a learned potential, at 300 K with vibrations, on a structure that the potential relaxed and DFT didn't gives V₃Co₂BeN in Fd3̄m a volume at 300 K with vibrations by a learned potential of 10.43 Å³ per atom.